Calculated properties

According to PET-MAD-S 1.6 (machine-learned potential), tetragonal Li₂RaGeSe₄ (I4̄2m) (-0.8% (001) biaxial strain) has an energy difference ΔE with respect to the unstrained lattice of 0.533 meV per atom and a direction-averaged in-plane stress σ_ip (positive for tension) of -0.393 GPa.
According to PET-OMat-S (machine-learned potential), hexagonal BaLa (P6̄m2) has a volume of 47.2 A^3/atom.
According to GFN1-xTB (tight binding), 3R-NbSe₂ (-1% (0001) biaxial strain) (remark: doubtful: it relaxed to a cell whose proportions differ from the given one's by over 8%) has a lowest Γ-point phonon frequency excluding acoustic modes (imaginary reported as negative) of 97.66 1/cm.
According to PET-OMAD-S (machine-learned potential), tetragonal Ta₂W₂Re (I4mm) has an isotropic shear modulus μ (Hill approximation) of 99.85 GPa, a Young's modulus (Voigt–Reuss–Hill average) of 265.3 GPa, an elastic stiffness c11 of 386.9 GPa, an elastic stiffness c12 of 200.7 GPa, an elastic stiffness c13 of 189.9 GPa and an elastic stiffness c33 of 382.6 GPa.
According to r²SCAN, FeSi-type RuSi (P213) (+0.5% uniaxial strain along [110]) has a lowest Γ-point phonon frequency excluding acoustic modes (imaginary reported as negative) of 165.6 1/cm.
According to WC, Y6AlGaCN (F-43m) (remark: doubtful: it includes the strain energy of another functional's geometry) has an alloy formation enthalpy from the Fm3̄m parent compounds Y₆AlGaN₂ and Y₆AlGaC₂ of -10.34 meV per atom.
At the HISS level, Ti5Cu (Cmmm) shows a lowest Γ-point phonon frequency excluding acoustic modes (imaginary reported as negative) of 109.1 1/cm.
At the r²SCAN level, trigonal Cd₂Zn₄Se₃Te₃ (P3m1) shows a calculated minimum direct band gap of 0.518 eV.